Crystal  System  Functional  Remark  Reaction energy per additional molecule as coverage goes from 3.81 to 4.76 nm⁻² (negative if favourable) [eV]  Reaction energy per additional molecule as coverage goes from 4.76 to 5.44 nm⁻² (negative if favourable) [eV]
bare Co(0001)  ordered monolayer of the carboxylic acid C12H24O3 (R-COOH → RCOO* + ½ H2, R = 11-hydroxyundecyl)  rev-vdW-DF2  not checked against measurements; a small difference, which magnifies errors  -2.2  -2.7